Simulation summary

formula  symmetry  system  method  remark  result
amorphous indium-gallium oxide (2:1 In:Ga)  -  In atom (bonded to 6 O; to 5 O without the defect; 3.84 Å from the defect) at an O vacancy holding one H (charge -1; as H on metal; the missing O was bonded to 1 In and 2 Ga; nearest metals Ga at 1.8 Å, Ga at 2.0 Å, In at 2.4 Å, Ga at 2.8 Å and In at 3.1 Å)  r2SCAN  not checked against measurements; a learned potential made the glass; it may ionize in a larger cell; metals trap two of the electrons, and in HSE06 such forms are almost never as stable as charge +1; without the cell's charged background, about 0.2 eV higher per unit of positive charge; with the core hole its sign may differ  In 1s binding energy shift in the initial-state approximation, relative to the In mean in the pristine film 0.21 eV; change in the atom's initial-state In 1s binding energy on introducing the defect -0.02 eV
magnesium zinc selenide MgZn7Se8  F-43m, no. 216  substitutional zirconium impurity at the zinc site, an ordered alloy, on the 4b site with 4 Se neighbours at a mean 2.47 Å, with the pure elements as reservoirs  rev-vdW-DF2 with HSE06 band edges  not checked against measurements  formation energy for EF in the middle of the band gap 0.10 eV; stable charge state q at midgap EF 2 e
nitrogen on the oxygen site with added hydrogen near the interface of a-HfO2 on a-In2O3  -  5.5 Å into the amorphous In2O3 from interface 1  r2SCAN  one site in one model; a metastable level in HSE06; the glass itself may hold the carrier; the passivant doesn't stay bonded at the defect; its depth differs with its charge; the same calculation in HSE06 missed its lab check  Fermi level above the amorphous In2O3 VBM at which charge states +1 and 0 have equal formation energy 0.61 eV
PtAl2  Fm-3m  Mn on Pt's site  r2SCAN  -  net Bader charge of manganese -2.27 e; local magnetic moment on Mn 3.11 Bohr magnetons; relaxation volume ΔV_rel 1.2 Å3; d_min(Mn-Al) 2.56 angstrom
amorphous indium-zinc oxide (5:1 In:Zn)  -  In atom (with a share of the trapped electrons; neighbours O at 2.05, 2.06 and 2.43 Å; nearest metal In at 2.91 Å; 2.26 Å from the defect) at an O vacancy (charge 0; the missing O was bonded to 3 In; nearest metals In at 2.3 Å, In at 2.3 Å, In at 2.4 Å, In at 2.8 Å and In at 3.2 Å)  LAK ΔSCF on r2SCAN geometries  not checked against measurements; a learned potential made the glass  In 3d core-level shift (CLS) from the mean In binding energy in the pristine film -0.02 eV
h-BN  P63/mmc  Mg on B's site next to a vacancy of N, at the measured lattice, charge -1, spin 1/2, about Cs symmetry  r2SCAN on HSE06 geometries  -  spin population summed over all B atoms 0.77 electrons; spin population summed over all Mg atoms 0.08 electrons; spin population summed over all N atoms 0.15 electrons
homogeneous gas-phase protolytic reaction between SiCl(CH3)3 and HBr producing SiBr(CH3)3 and HCl  -  -  ωB97M-V//ωB97X-D3(BJ)  -  ΔH_rxn at 298 K 4.0 kJ/mol; Gibbs free energy of the products relative to the reactants at 100 °C and 1 bar 4.4 kJ/mol; Gibbs free energy of the products relative to the reactants at 200 °C and 1 bar 4.5 kJ/mol; Gibbs free energy of the products relative to the reactants at 300 °C and 1 bar 4.5 kJ/mol; Gibbs free energy of the products relative to the reactants at 400 °C and 1 bar 4.6 kJ/mol
zircon-type hafnium silicate  -  Ni_i migration, path: the lowest for long-range travel along one line, charge 0  PBEsol  not checked against measurements  lowest eigenvalue of the saddle-point elastic dipole tensor relative to the orientation-averaged ground state (positive for lattice expansion) -2.0 eV; ΔP2 (ΔP1 ≤ ΔP2 ≤ ΔP3), principal values of the saddle-point elastic dipole minus the orientation-averaged ground-state dipole, positive = expansive -1.2 eV; largest principal value of the saddle-point elastic dipole tensor relative to the orientationally averaged ground-state dipole tensor (positive for lattice expansion) 2.5 eV
aluminum nitride (AlN)  -  substitutional magnesium impurity at the aluminum site next to a substitutional carbon impurity at the nitrogen site, charge 0, spin 1, about Cs symmetry, nucleus: N with 4 Al at 1.89 to 1.90 Å, 2.94 Å from the atom with the most spin  HSE06  the ground state is unsure  spin-up minus spin-down p occupation in the atom's PAW sphere 0.029 electrons
trinickel silicide (Ni3Si)  Pm-3m, no. 221  V_Ni–P complex, P next to 11 Ni and 1 Si, one Si atom moved from its own site to a site of Ni  r2SCAN+rVV10 on rescaled r2SCAN geometries  not checked against measurements; the small cell strains the interstitial, raising its energy  binding energy of interstitial phosphorus to the vacancy excluding ZPE (positive for attraction) 4.33 eV; Eb(P–vacancy) for interstitial P (positive = bound, incl. r²SCAN ZPE) 4.36 eV
amorphous SiO2 with 4.1 OH per nm²  -  band of the rock of CH3 bonded to Si (mixed with the antisymmetric Si-C stretch of CH3 bonded to Si; the 3rd highest in wavenumber of 3 such; one mode per cell) at the reacting site after the step O-H* + SiMe3(NEt2) → O-SiMe2(NEt2)* + CH4, 1.5 nm² cell  rev-vdW-DF2  such values missed their lab check in r2SCAN+rVV10; one small patch, and a learned potential made the glass; the product may have lower forms  harmonic frequency ω 671 1/cm
N diffusion into the Sc-terminated ScSi(010) surface  -  axes c < a < b, 1.7 N atoms/nm², from its most stable site up to 2.15 Å deep to that 2.15 to 4.3 Å deep  r2SCAN+rVV10 on rescaled rev-vdW-DF2 geometries  not checked against measurements; not the effective barrier, as the route passes a lower minimum that would trap the atom  ETS − EIS without zero-point energy 0.49 eV